| Compound | Symmetry | Case | Theory | Remark | Result |
|---|---|---|---|---|---|
| ordered Hf0.5Zr0.5O2 | Pc, No. 7 | Al_Zr–Y_Zr complex, alloy with ordered site occupancies, energetically preferred defect structure taken separately for each charge | HSE06 | the pair may not be bound; not checked against measurements | change in defect formation energy at -1.5% volumetric strain under hydrostatic deformation, charge state -2, Fermi level at the VBM 90 meV; change in defect formation energy at +1.5% volumetric strain under hydrostatic deformation, charge state -2, Fermi level at the VBM -91 meV; strain-induced shift in formation energy under -2% in-plane biaxial strain on (001), q = -2, EF = E_VBM 100 meV; strain-induced shift in formation energy under +2% in-plane biaxial strain on (001), q = -2, EF = E_VBM -180 meV; strain-induced shift in formation energy for charge state q = -2 with EF at the valence band maximum, uniaxial stress along [100], ε = -1% 4 meV; strain-induced shift in formation energy for charge state q = -2 with EF at the valence band maximum, uniaxial stress along [100], ε = +1% -17 meV |
| diamond cubic Si | Fd-3m | Au on Si's site next to interstitial Na, in its lowest form at each charge | HSE06 | the spin is unsure | change in defect formation energy at -1.5% volumetric strain under hydrostatic deformation, charge state +1, Fermi level at the VBM 158 meV; change in defect formation energy at +1.5% volumetric strain under hydrostatic deformation, charge state +1, Fermi level at the VBM -154 meV; change in defect formation energy at -2% biaxial strain in the (001) plane, most favorable orientation, charge state +1, Fermi level at the VBM 118 meV; change in defect formation energy at +2% biaxial strain in the (001) plane, most favorable orientation, charge state +1, Fermi level at the VBM -318 meV; ΔE_form (-1% strain, uniaxial stress ∥ [110], q = +1, EF at VBM, most stable orientation) 68 meV; ΔE_form (+1% strain, uniaxial stress ∥ [110], q = +1, EF at VBM, most stable orientation) -106 meV |
| Ge | - | N_Ge–Si_Ge complex, lowest-energy configuration for each charge state | HSE06 | - | change in defect formation energy at -1.5% volumetric strain under hydrostatic deformation, charge state +1, Fermi level at the VBM -205 meV |
| InP | - | P_In–P_In complex, lowest-energy configuration for each charge state | HSE06 | - | change in defect formation energy at -1.5% volumetric strain under hydrostatic deformation, charge state +2, Fermi level at the VBM -186 meV; change in defect formation energy at +1.5% volumetric strain under hydrostatic deformation, charge state +2, Fermi level at the VBM 169 meV; change in defect formation energy at -2% biaxial strain in the (001) plane, most favorable orientation, charge state +2, Fermi level at the VBM -217 meV; change in defect formation energy at +2% biaxial strain in the (001) plane, most favorable orientation, charge state +2, Fermi level at the VBM 244 meV; ΔE_form (-1% strain, uniaxial stress ∥ [110], q = +2, EF at VBM, most stable orientation) -2 meV; ΔE_form (+1% strain, uniaxial stress ∥ [110], q = +2, EF at VBM, most stable orientation) -34 meV |
| monoclinic HfO2 | - | Al_Hf–W_Hf complex, lowest-energy configuration for each charge state | HSE06 | the supercell may bias an open shell's anisotropy; not checked against measurements | formation energy relative to the unstrained crystal at -1.5% hydrostatic volume strain, defect charge 0 -184 meV; formation energy relative to the unstrained crystal at +1.5% hydrostatic volume strain, defect charge 0 188 meV; formation enthalpy change of the defect in charge state 0 with -2% equibiaxial strain in the (001) plane -632 meV; formation enthalpy change of the defect in charge state 0 with +2% equibiaxial strain in the (001) plane 514 meV; ΔE^f (q = 0, σ ∥ [100], ε = -1%) -54 meV; ΔE^f (q = 0, σ ∥ [100], ε = +1%) 58 meV |
| monoclinic ZrO2 | P21/c, No. 14 | C_O–Sr_Zr complex, lowest-energy configuration for each charge state | HSE06 | not checked against measurements | change in defect formation energy at -1.5% volumetric strain under hydrostatic deformation, charge state +2, Fermi level at the VBM 255 meV; change in defect formation energy at +1.5% volumetric strain under hydrostatic deformation, charge state +2, Fermi level at the VBM -290 meV; strain-induced shift in formation energy under -2% in-plane biaxial strain on (001), q = +2, EF = E_VBM 210 meV; strain-induced shift in formation energy under +2% in-plane biaxial strain on (001), q = +2, EF = E_VBM -394 meV; strain-induced shift in formation energy for charge state q = +2 with EF at the valence band maximum, uniaxial stress along [100], ε = -1% 6 meV; strain-induced shift in formation energy for charge state q = +2 with EF at the valence band maximum, uniaxial stress along [100], ε = +1% -25 meV |
| tetragonal HfSiO4 | I41/amd, No. 141 | B_Si–Ti_Hf complex, lowest-energy configuration for each charge state | HSE06 | the pair may not be bound; the supercell may bias an open shell's anisotropy; not checked against measurements | change in defect formation energy at -1.5% volumetric strain under hydrostatic deformation, charge state -3, Fermi level at the VBM 28 meV; change in defect formation energy at +1.5% volumetric strain under hydrostatic deformation, charge state -3, Fermi level at the VBM -56 meV; strain-induced shift in formation energy under -2% in-plane biaxial strain on (001), q = -3, EF = E_VBM -18 meV; strain-induced shift in formation energy under +2% in-plane biaxial strain on (001), q = -3, EF = E_VBM -180 meV; ΔE_form (-1% strain, uniaxial stress ∥ [100], q = -3, EF at VBM, most stable orientation) -15 meV; ΔE_form (+1% strain, uniaxial stress ∥ [100], q = -3, EF at VBM, most stable orientation) -51 meV |
| alpha-Al2O3 | R-3c, No. 167 | C_Al–Hf_Al complex, lowest-energy configuration for each charge state | HSE06 | not checked against measurements | change in defect formation energy at -1.5% volumetric strain under hydrostatic deformation, charge state +2, Fermi level at the VBM 320 meV; change in defect formation energy at +1.5% volumetric strain under hydrostatic deformation, charge state +2, Fermi level at the VBM -319 meV; strain-induced shift in formation energy under -2% in-plane biaxial strain on (001), q = +2, EF = E_VBM 619 meV; strain-induced shift in formation energy under +2% in-plane biaxial strain on (001), q = +2, EF = E_VBM -221 meV; strain-induced shift in formation energy for charge state q = +2 with EF at the valence band maximum, uniaxial stress along [100], ε = -1% 110 meV; strain-induced shift in formation energy for charge state q = +2 with EF at the valence band maximum, uniaxial stress along [100], ε = +1% -36 meV |
| rutile SnO2 | P42/mnm | N on O's site next to Sb on Sn's site, in its lowest form at each charge | HSE06 | not checked against measurements | formation energy relative to the unstrained crystal at -1.5% hydrostatic volume strain, defect charge 0 -10 meV; formation energy relative to the unstrained crystal at +1.5% hydrostatic volume strain, defect charge 0 9 meV; formation enthalpy change of the defect in charge state 0 with -2% equibiaxial strain in the (001) plane -10 meV; formation enthalpy change of the defect in charge state 0 with +2% equibiaxial strain in the (001) plane 2 meV; ΔE^f (q = 0, σ ∥ [100], ε = -1%) 0 meV; ΔE^f (q = 0, σ ∥ [100], ε = +1%) 1 meV |
| beta-Ga2O3 | C2/m | C on O's site next to Hf on Ga's site, in its lowest form at each charge | HSE06 | the pair may not be bound; not checked against measurements | change in defect formation energy at -1.5% volumetric strain under hydrostatic deformation, charge state +1, Fermi level at the VBM 200 meV; change in defect formation energy at +1.5% volumetric strain under hydrostatic deformation, charge state +1, Fermi level at the VBM -197 meV; strain-induced shift in formation energy under -2% in-plane biaxial strain on (001), q = +1, EF = E_VBM 761 meV; strain-induced shift in formation energy under +2% in-plane biaxial strain on (001), q = +1, EF = E_VBM -605 meV; strain-induced shift in formation energy for charge state q = +1 with EF at the valence band maximum, uniaxial stress along [100], ε = -1% 140 meV; strain-induced shift in formation energy for charge state q = +1 with EF at the valence band maximum, uniaxial stress along [100], ε = +1% -131 meV |
| α-quartz SiO2 | P3221 | N on O's site next to S on O's site, in its lowest form at each charge | HSE06 | not checked against measurements | change in defect formation energy at -1.5% volumetric strain under hydrostatic deformation, charge state -1, Fermi level at the VBM 75 meV; change in defect formation energy at +1.5% volumetric strain under hydrostatic deformation, charge state -1, Fermi level at the VBM -74 meV; strain-induced shift in formation energy under -2% in-plane biaxial strain on (001), q = -1, EF = E_VBM 214 meV; strain-induced shift in formation energy under +2% in-plane biaxial strain on (001), q = -1, EF = E_VBM -212 meV; ΔE_form (-1% strain, uniaxial stress ∥ [100], q = -1, EF at VBM, most stable orientation) 33 meV; ΔE_form (+1% strain, uniaxial stress ∥ [100], q = -1, EF at VBM, most stable orientation) -82 meV |
| rhombohedral perovskite LaAlO3 | - | Ca_La–H_i complex, lowest-energy configuration for each charge state | HSE06 | rough, as the host's stress is far from linear; the supercell may bias an open shell's anisotropy; not checked against measurements | change in defect formation energy at -1.5% volumetric strain under hydrostatic deformation, charge state +1, Fermi level at the VBM 35 meV; change in defect formation energy at +1.5% volumetric strain under hydrostatic deformation, charge state +1, Fermi level at the VBM -40 meV; strain-induced shift in formation energy under +2% in-plane biaxial strain on (001), q = +1, EF = E_VBM -84 meV; ΔE_form (-1% strain, uniaxial stress ∥ [100], q = +1, EF at VBM, most stable orientation) 79 meV |
| 4H-SiC | P63mc, No. 186 | C_Si–Si_C complex, lowest-energy configuration for each charge state | HSE06 | not checked against measurements | change in defect formation energy at -1.5% volumetric strain under hydrostatic deformation, charge state +1, Fermi level at the VBM 75 meV; change in defect formation energy at +1.5% volumetric strain under hydrostatic deformation, charge state +1, Fermi level at the VBM -75 meV; strain-induced shift in formation energy under -2% in-plane biaxial strain on (001), q = +1, EF = E_VBM 157 meV; strain-induced shift in formation energy under +2% in-plane biaxial strain on (001), q = +1, EF = E_VBM -25 meV; ΔE_form (-1% strain, uniaxial stress ∥ [100], q = +1, EF at VBM, most stable orientation) 10 meV; ΔE_form (+1% strain, uniaxial stress ∥ [100], q = +1, EF at VBM, most stable orientation) -26 meV |
| GaAs | - | Be_Ga–V_As complex, lowest-energy configuration for each charge state | HSE06 | - | formation energy relative to the unstrained crystal at -1.5% hydrostatic volume strain, defect charge 0 -137 meV; formation energy relative to the unstrained crystal at +1.5% hydrostatic volume strain, defect charge 0 118 meV; change in defect formation energy at -2% biaxial strain in the (001) plane, most favorable orientation, charge state 0 -371 meV; change in defect formation energy at +2% biaxial strain in the (001) plane, most favorable orientation, charge state 0 93 meV; change in defect formation energy at -1% strain under uniaxial stress along [110] for charge state 0, most favorable orientation -149 meV; change in defect formation energy at +1% strain under uniaxial stress along [110] for charge state 0, most favorable orientation 4 meV |
| AlN | - | Ca_Al–Ge_Al complex, lowest-energy configuration for each charge state | HSE06 | the pair may not be bound; not checked against measurements | change in defect formation energy at -1.5% volumetric strain under hydrostatic deformation, charge state -2, Fermi level at the VBM 434 meV; change in defect formation energy at +1.5% volumetric strain under hydrostatic deformation, charge state -2, Fermi level at the VBM -432 meV; strain-induced shift in formation energy under -2% in-plane biaxial strain on (001), q = -2, EF = E_VBM 992 meV; strain-induced shift in formation energy under +2% in-plane biaxial strain on (001), q = -2, EF = E_VBM -1107 meV; ΔE_form (-1% strain, uniaxial stress ∥ [100], q = -2, EF at VBM, most stable orientation) 181 meV; ΔE_form (+1% strain, uniaxial stress ∥ [100], q = -2, EF at VBM, most stable orientation) -211 meV |
| orthorhombic Si2N2O | Cmc21, No. 36 | Al_Si–Al_Si complex, lowest-energy configuration for each charge state | HSE06 | the supercell may bias an open shell's anisotropy; not checked against measurements | change in defect formation energy at -1.5% volumetric strain under hydrostatic deformation, charge state -1, Fermi level at the VBM 193 meV; change in defect formation energy at +1.5% volumetric strain under hydrostatic deformation, charge state -1, Fermi level at the VBM -202 meV; strain-induced shift in formation energy under -2% in-plane biaxial strain on (001), q = -1, EF = E_VBM 382 meV; strain-induced shift in formation energy under +2% in-plane biaxial strain on (001), q = -1, EF = E_VBM -471 meV; strain-induced shift in formation energy for charge state q = -1 with EF at the valence band maximum, uniaxial stress along [100], ε = -1% 110 meV; strain-induced shift in formation energy for charge state q = -1 with EF at the valence band maximum, uniaxial stress along [100], ε = +1% -123 meV |